Computed values

Q: What does r2SCAN + spin-orbit coupling give for CuFeSc2 (P4/mmm, No. 123)?
A: The magneto-crystalline anisotropy energy density K_MCA is -0.98 MJ/m³, the magnetocrystalline anisotropy energy is -0.41 meV per magnetic atom and the spin-only saturation magnetization μ₀M_s is 0.23 T.

Q: What does r2SCAN + spin-orbit coupling give for Fe3LaBa2O9 (P-3m1, No. 164)?
A: The magneto-crystalline anisotropy energy density K_MCA is -0.068 MJ/m³ and the magnetocrystalline anisotropy energy is -0.026 meV per magnetic atom.